Simulation summary

Formula, System, Method, Remark, Result
"TiO₂ (anatase, (101) surface, no adsorbates)", "ordered monolayer of the phosphonic acid C8H19O3P (R-PO(OH)2 → RPO3H* + H*, R = octyl, H* on a surface anion), surface density 2.58 molecules per nm², 1 in each cell", r2SCAN+rVV10 on rev-vdW-DF2 geometries, this kind of calculation missed its lab check; such changes were mostly too negative, coating-induced vacuum level shift without band bending -1.34 eV
bare TiN(100) surface, "ordered monolayer of the thiol C8H18S (R-SH → RS* + ½ H2, R = octyl), surface density 4.48 molecules per nm², 2 in each cell", optB88-vdW on rev-vdW-DF2 geometries, this kind of calculation missed its lab check; such changes were mostly too negative; noisy by about 0.05 eV, WF shift vs. uncoated substrate 0.93 eV
bare Ru(0001), "ordered monolayer of the thiol C2H6S (R-SH → RS* + ½ H2, R = ethyl), 5.29 molecules per nm², 1 per cell", BEEF-vdW on rev-vdW-DF2 geometries, this kind of calculation missed its lab check; such changes were mostly too negative, WF shift vs. uncoated substrate -2.24 eV
clean W(110) single-crystal surface, "ordered monolayer of the carboxylic acid C13H26O2 (R-COOH → RCOO* + ½ H2, R = dodecyl), surface density 4.04 molecules per nm², 2 in each cell", optB88-vdW on rev-vdW-DF2 geometries, this kind of calculation missed its lab check; such changes were mostly too negative; noisy by about 0.05 eV, WF shift vs. uncoated substrate -2.02 eV
"hydroxylated α-Al2O3(0001), with 15.3 bridging OH per nm²", "ordered monolayer of the silanetriol C10H7F17O3Si (O-H* + R-Si(OH)3 → O-Si(OH)2R* + H2O, R = 1H,1H,2H,2H-perfluorodecyl), 3.41 molecules per nm², 2 per cell", r2SCAN+rVV10 on rev-vdW-DF2 geometries, this kind of calculation missed its lab check; such changes were mostly too negative; the silanes aren't cross-linked, coating-induced vacuum level shift without band bending 1.77 eV
bare Cu(111), "ordered monolayer of the phosphonic acid C6H7O3P (R-PO(OH)2 → RPO3* + H2, R = phenyl), 3.64 molecules per nm², 1 per cell", rev-vdW-DF2, this kind of calculation missed its lab check; such changes were mostly too negative, WF shift vs. uncoated substrate -0.84 eV
bare monoclinic HfO2(001), "ordered monolayer of the carboxylic acid C3H6O2 (R-COOH → RCOO* + H*, R = ethyl, H* on a surface anion), 2.53 molecules per nm², 2 per cell", BEEF-vdW on rev-vdW-DF2 geometries, this kind of calculation missed its lab check; such changes were mostly too negative; includes a rearrangement of the surface, coating-induced vacuum level shift without band bending -1.69 eV
hydroxylated α-cristobalite SiO₂(101) with 4.9 OH/nm² as single silanols, "ordered monolayer of the silanetriol C11H26O4Si (O-H* + R-Si(OH)3 → O-Si(OH)2R* + H2O, R = 11-hydroxyundecyl), surface density 2.45 molecules per nm², 1 in each cell", rev-vdW-DF2, this kind of calculation missed its lab check; such changes were mostly too negative; the silanes aren't cross-linked, coating-induced vacuum level shift without band bending -0.63 eV
clean Mo(110) single-crystal surface, "ordered monolayer of the carboxylic acid C19H38O2 (R-COOH → RCOO* + ½ H2, R = octadecyl), surface density 4.09 molecules per nm², 2 in each cell", rev-vdW-DF2, "this kind of calculation missed its lab check; such changes were mostly too negative; a carboxylate has bent over, and binds through its carbon too", WF shift vs. uncoated substrate -0.89 eV
bare GaN(10-10), "ordered monolayer of the thiol C18H38S (R-SH → RS* + H*, R = octadecyl, H* on a surface anion), 4.06 molecules per nm², 2 per cell", r2SCAN+rVV10 on rev-vdW-DF2 geometries, this kind of calculation missed its lab check; such changes were mostly too negative, coating-induced vacuum level shift without band bending -0.81 eV
bare (-111)-oriented monoclinic ZrO₂ surface, "ordered monolayer of the thiol C11H24S (R-SH → RS* + H*, R = undecyl, H* on a surface anion), surface density 2.25 molecules per nm², 1 in each cell", r2SCAN+rVV10 on rev-vdW-DF2 geometries, this kind of calculation missed its lab check; such changes were mostly too negative, coating-induced vacuum level shift without band bending -0.67 eV
clean Au(111) single-crystal surface, "ordered monolayer of the phosphonic acid C10H6F17O3P (R-PO(OH)2 → RPO3H* + ½ H2, R = 1H,1H,2H,2H-perfluorodecyl), surface density 2.75 molecules per nm², 1 in each cell", BEEF-vdW on rev-vdW-DF2 geometries, this kind of calculation missed its lab check; such changes were mostly too negative; without the herringbone reconstruction, WF shift vs. uncoated substrate 1.01 eV